| formula | case | theory | remark | result |
|---|---|---|---|---|
| an O vacancy in amorphous Ga-Zn oxide (Ga:Zn = 1:5) | 150-atom sample no. 7 | hybrid DFT (HSE06) | a learned potential made the glass; not checked against measurements; the RPA puts such levels lower in energy; corrected for the glass's own relaxation | CTL (+2/0) depth from the CBM, most stable site at each charge -0.11 eV |
| O-site Cl in amorphous In-Zn mixed oxide ([In]:[Zn] = 1:2) | O site, originally CN = 4 with r(Zn–O) = 2.02, 2.04 Å and r(In–O) = 2.09, 2.16 Å | hybrid DFT (HSE06) | a learned potential made the glass; not checked against measurements; one site in one model | (1+/1-) level's depth below the conduction band minimum -1.28 eV |
| O-site Cl in amorphous In-Zn mixed oxide ([In]:[Zn] = 2:1) | O site, originally CN = 4 with r(Zn–O) = 2.07, 2.10 Å and r(In–O) = 2.17, 2.32 Å | HISS | a learned potential made the glass; not checked against measurements; one site in one model; includes a lasting rearrangement of the glass | (1+/1-) level's depth below the conduction band minimum -1.32 eV |
| interstitial O$_{2}$ molecule in amorphous In-Ga-Zn oxide (In:Ga:Zn = 1:2:1) | at a void-edge site hosting molecular O$_{2}$ (S = 1) at q = 0, neither O coordinated to a metal | HSE06 (relaxed in HSE06) | a learned potential made the glass; not checked against measurements, and a related check on crystals missed; one site in one model; includes a lasting rearrangement of the glass | (0/2-) level's depth below the conduction band minimum 0.90 eV; (1-/2-) level's depth below the conduction band minimum 1.00 eV |
| fluorine incorporated in place of oxygen in the amorphous Ga$_{2}$O$_{3}$ network | in place of an O atom that had three Ga nearest neighbors at 1.82, 1.84 and 1.89 Å | HSE06 (relaxed in HSE06) | a learned potential made the glass; not checked against measurements; one site in one model; the ion has left its site, so it's more like an interstitial near a neutral vacancy | (1+/1-) level's depth below the conduction band minimum 0.04 eV |
| interstitial hydrogen in amorphous gallium zinc oxide (Ga:Zn = 1:2) | N = 156 atoms, sample 6 | HSE06 (relaxed in HSE06) | a learned potential made the glass; not checked against measurements; the RPA puts such levels lower in energy | position of the (+1/-1) defect level below the bottom of the conduction band (energetically most favourable site for each charge, hydride centres only at -1) -0.17 eV; CTL (+1/-1) depth from the CBM, most stable site at each charge -0.17 eV |
| O-site vacancy in amorphous quaternary In–Ga–Zn–O, In:Ga:Zn = 1:1:4 | sample mean | DD-PBE0 | a learned potential made the glass; not checked against measurements | CTL (+2/0) depth from the CBM, most stable site at each charge 0.23 eV |
| O-site F in amorphous In-Ga mixed oxide ([In]:[Ga] = 1:1) | averaged across sites | DD-PBE0 | a learned potential made the glass; not checked against measurements; some sites trap no further electrons; some of its traps are shallow in r2SCAN, and may ionise in a larger cell | (1+/1-) level's depth below the conduction band minimum -0.39 eV |
| interstitial O$_{2}$ molecule in amorphous In-Ga-Zn oxide (In:Ga:Zn = 4:2:3) | at a void-edge site hosting molecular O$_{2}$ (S = 1) at q = 0, neither O coordinated to a metal | DFT (r2SCAN) | a learned potential made the glass; not checked against measurements, and a related check on crystals missed; one site in one model | (0/2-) level's depth below the conduction band minimum 0.54 eV; (0/1-) level's depth below the conduction band minimum 0.77 eV; (1-/2-) level's depth below the conduction band minimum 0.31 eV |
| peroxide defect formed by hole self-trapping (charge state +2) in amorphous In-Ga-Zn-O (In:Ga:Zn = 1:1:2) | within a few Å of a VBM O site, initial bonds: O–Zn 1.88 Å, O–Zn 1.90 Å, O–Zn 1.91 Å | DD-PBE0 | a learned potential made the glass; not checked against measurements, and a related check on crystals missed; a single hole may be bound too weakly; one site in one model; includes a lasting rearrangement of the glass | (2+/1+) level's depth below the conduction band minimum 2.18 eV; (2+/1+) level relative to the valence band maximum 1.27 eV |
| fluorine-on-oxygen substitutional defect in amorphous indium-gallium-zinc oxide (In:Ga:Zn molar ratio of 2:3:1) | averaged across sites | DD-PBE0 | a learned potential made the glass; not checked against measurements; some of its traps are shallow in r2SCAN, and may ionise in a larger cell | (1+/1-) level's depth below the conduction band minimum -0.24 eV |
| interstitial H in amorphous InGaZnO4 | 168-atom sample no. 6 | HISS | a learned potential made the glass; not checked against measurements | position of the (+1/-1) defect level below the bottom of the conduction band (energetically most favourable site for each charge, hydride centres only at -1) -0.61 eV; CTL (+1/-1) depth from the CBM, most stable site at each charge -0.43 eV |
| fluorine-on-oxygen substitutional defect in amorphous indium-gallium-zinc oxide (In:Ga:Zn molar ratio of 1:4:1) | in place of an O atom that had three Ga nearest neighbors at 1.81, 1.93 and 1.94 Å | DFT (r2SCAN) | a learned potential made the glass; not checked against measurements; one site in one model; the ion has left its site, so it's more like an interstitial near a neutral vacancy | (1+/1-) level's depth below the conduction band minimum -0.73 eV |
| interstitial O$_{2}$ molecule in amorphous In-Ga-Zn oxide (In:Ga:Zn = 5:1:6) | adjacent to a void, where the 0 charge state is a spin-triplet O$_{2}$ molecule with one O coordinated to Zn at 2.27 Å and the other to no cation | HISS | a learned potential made the glass; not checked against measurements, and a related check on crystals missed; one site in one model | (0/2-) level's depth below the conduction band minimum 1.04 eV; (0/1-) level's depth below the conduction band minimum 1.09 eV; (1-/2-) level's depth below the conduction band minimum 0.98 eV |
| interstitial H in amorphous In-Ga-Zn oxide (In:Ga:Zn = 2:1:1) | 171-atom sample no. 6 | hybrid DFT (HSE06) | a learned potential made the glass; not checked against measurements; the RPA puts such levels lower in energy | position of the (+1/-1) defect level below the bottom of the conduction band (energetically most favourable site for each charge, hydride centres only at -1) -1.13 eV; CTL (+1/-1) depth from the CBM, most stable site at each charge -1.00 eV |
| hydrogen interstitial (H_i) in a-In-Ga-Zn-O with In:Ga:Zn = 3:1:1 | N = 168 atoms, sample 8 | HISS | a learned potential made the glass; not checked against measurements; the trap may ionise in a larger cell | CTL (+1/-1) depth from the CBM, most stable site at each charge -0.66 eV |
| oxygen interstitial (O_i) in a-In-Ga-Zn-O with In:Ga:Zn = 1:3:2 | averaged across sites | hybrid DFT (HSE06) | a learned potential made the glass; not checked against measurements, and a related check on crystals missed; the RPA puts such levels lower in energy | (0/2-) level's depth below the conduction band minimum 1.30 eV |
| F on O's site in amorphous In-Zn oxide (In:Zn = 1:5) | at an O site originally bonded to Zn at 2.02 Å, Zn at 2.04 Å, Zn at 2.05 Å, In at 2.30 Å | DFT (r2SCAN) | a learned potential made the glass; not checked against measurements; one site in one model; the ion has left its site, so it's more like an interstitial near a neutral vacancy; in a larger cell the conduction band may take its electrons | (1+/1-) level's depth below the conduction band minimum -0.95 eV |
| nitrogen-on-oxygen substitutional defect in amorphous indium-gallium-zinc oxide (In:Ga:Zn molar ratio of 2:2:1) | in place of an O atom that had three In nearest neighbors at 2.04, 2.06 and 2.07 Å | HSE06 (relaxed in HSE06) | a learned potential made the glass; not checked against measurements, and a related check on crystals missed; one site in one model | (1+/0) level's depth below the conduction band minimum 1.05 eV; (0/1-) level's depth below the conduction band minimum 1.14 eV; (1+/1-) level relative to the valence band maximum 1.38 eV; (1+/0) level relative to the valence band maximum 1.43 eV; (0/1-) level relative to the valence band maximum 1.33 eV |
| self-trapped holes (peroxide, charge state +2) in amorphous Ga-Zn-O (Ga:Zn = 5:1) | on atoms within a few Å of an O site at the VBM, initially bonded to Ga (1.83 Å), Ga (1.84 Å) and Zn (2.01 Å) | HSE06 (relaxed in HSE06) | a learned potential made the glass; not checked against measurements, and a related check on crystals missed; one site in one model | (2+/0) level's depth below the conduction band minimum 2.66 eV; (2+/0) level relative to the valence band maximum 1.00 eV |
| F on O's site in amorphous In-Ga-Zn oxide (In:Ga:Zn = 5:1:3) | at an O site originally bonded to Ga at 1.85 Å, Zn at 1.94 Å, Zn at 1.95 Å | HSE06 (relaxed in HSE06) | a learned potential made the glass; not checked against measurements; one site in one model | (1+/1-) level's depth below the conduction band minimum -0.57 eV |
| O-site F in amorphous In-Zn mixed oxide ([In]:[Zn] = 1:1) | in place of an O atom that had three In nearest neighbors at 2.08, 2.12 and 2.15 Å | DD-PBE0 | a learned potential made the glass; not checked against measurements; one site in one model; may include the glass's own relaxation | (1+/1-) level's depth below the conduction band minimum -0.25 eV |
| N on O's site in amorphous In-Ga-Zn oxide (In:Ga:Zn = 2:1:2) | at an O site originally bonded to Ga at 1.90 Å, In at 2.04 Å, In at 2.11 Å | DD-PBE0 | a learned potential made the glass; not checked against measurements, and a related check on crystals missed; one site in one model | (1+/1-) level's depth below the conduction band minimum 1.31 eV; (1+/1-) level relative to the valence band maximum 1.76 eV |
| N on O's site in amorphous In-Zn oxide (In:Zn = 1:3) | at an O site originally bonded to Zn at 1.92 Å, Zn at 2.15 Å, In at 2.17 Å, In at 2.43 Å | HSE06 (relaxed in HSE06) | a learned potential made the glass; not checked against measurements, and a related check on crystals missed; the RPA puts such levels lower in energy; one site in one model; includes a lasting rearrangement of the glass | (1+/1-) level's depth below the conduction band minimum 0.78 eV |
| oxygen vacancy in amorphous Ga–Zn–O (Ga:Zn = 2:1) | averaged across sites | HSE06 (relaxed in HSE06) | a learned potential made the glass; not checked against measurements; the RPA puts such levels lower in energy | (2+/0) level's depth below the conduction band minimum 0.51 eV; E$_{c}$ − E(+2/0), both charge states taken after any downhill hop 0.37 eV; ε(+2/0) below the CBM, with both charge states at the same site 0.57 eV |
| an O vacancy in amorphous In-Ga-Zn oxide (In:Ga:Zn = 10:1:1) | mean over 7 sites with 3 In around the O site | hybrid DFT (HSE06) | a learned potential made the glass; not checked against measurements; the RPA puts such levels lower in energy; leaves out sites that trap nothing; some of its traps are shallow in r2SCAN, and may ionise in a larger cell | (2+/0) level's depth below the conduction band minimum -0.32 eV |
| interstitial oxygen in amorphous indium gallium oxide (In:Ga = 3:1) | at a site where it rests at charge 0 as a peroxide ion, with O bonded to In at 2.18 Å, In at 2.20 Å, In at 2.37 Å, and O bonded to Ga at 2.14 Å, In at 2.19 Å | HISS | a learned potential made the glass; not checked against measurements, and a related check on crystals missed; a single hole may be bound too weakly; one site in one model | (0/1-) level's depth below the conduction band minimum 0.02 eV; (1-/2-) level's depth below the conduction band minimum 1.84 eV; (0/1-) level relative to the valence band maximum 3.20 eV; (1-/2-) level relative to the valence band maximum 1.38 eV |
| O-site vacancy in amorphous quaternary In–Ga–Zn–O, In:Ga:Zn = 1:3:6 | average over 4 sites, each O site surrounded by 2 Ga + 1 Zn | hybrid DFT (HSE06) | a learned potential made the glass; not checked against measurements; the RPA puts such levels lower in energy; some of its traps are shallow in r2SCAN, and may ionise in a larger cell | (2+/0) level's depth below the conduction band minimum 0.26 eV; E$_{c}$ − E(+2/0), both charge states taken after any downhill hop 0.17 eV; ε(+2/0) below the CBM, with both charge states at the same site 0.33 eV |
| O-site F in amorphous In-Zn mixed oxide ([In]:[Zn] = 5:1) | at an O site originally bonded to Zn at 2.04 Å, In at 2.27 Å, In at 2.32 Å, In at 2.43 Å, In at 2.53 Å | hybrid DFT (HSE06) | a learned potential made the glass; not checked against measurements; one site in one model | (1+/1-) level's depth below the conduction band minimum -1.17 eV |
| interstitial O in amorphous In-Ga-Zn oxide (In:Ga:Zn = 2:1:3) | at a site where it rests at charge 0 as a peroxide ion, with O bonded to In at 2.16 Å, In at 2.25 Å, In at 2.29 Å, and O bonded to Zn at 2.07 Å, Zn at 2.10 Å | HSE06 (relaxed in HSE06) | a learned potential made the glass; not checked against measurements, and a related check on crystals missed; one site in one model; a lower form of another sort isn't counted | (0/1-) level's depth below the conduction band minimum 0.36 eV; (0/1-) level relative to the valence band maximum 1.93 eV |
| interstitial oxygen in amorphous indium gallium oxide (In:Ga = 2:1) | at a site where it rests at charge 0 as a peroxide ion, with O bonded to Ga at 2.02 Å, Ga at 2.02 Å, In at 2.30 Å, and O bonded to In at 2.20 Å, In at 2.21 Å | DFT (r2SCAN) | a learned potential made the glass; not checked against measurements, and a related check on crystals missed; a single hole may be bound too weakly; one site in one model | (0/1-) level's depth below the conduction band minimum 0.37 eV; (1-/2-) level's depth below the conduction band minimum 0.87 eV; (0/1-) level relative to the valence band maximum 1.01 eV; (1-/2-) level relative to the valence band maximum 0.50 eV |
| nitrogen-on-oxygen substitutional defect in amorphous indium-gallium-zinc oxide (In:Ga:Zn molar ratio of 3:2:1) | O site, originally CN = 4 with r(Ga–O) = 1.98, 2.11 Å and r(In–O) = 2.12, 2.19 Å | HISS | a learned potential made the glass; not checked against measurements, and a related check on crystals missed; a single hole may be bound too weakly; one site in one model | (1+/0) level's depth below the conduction band minimum 1.65 eV; (0/1-) level's depth below the conduction band minimum 1.36 eV; (1+/0) level relative to the valence band maximum 1.65 eV; (0/1-) level relative to the valence band maximum 1.95 eV |